Computed values

At the r2SCAN+rVV10 level, an initially adsorbate-free β-Si₃N₄(0001) surface in a rearranged configuration, at an adsorbed HF loading of 9.3/nm² (1.50 nm² surface cell) (remark: a rebuilt layer, which a real surface needn't reach; from a provisional projection) shows an average ICOHP of uncleaved silicon–nitrogen back bonds before the surface is modified (raised surface Si with 3 added F attached) of -9.89 eV and a mean ICOHP per surviving Si–N back bond on the modified surface (lifted surface Si bonded to 3 of the added F atoms) of -6.18 eV.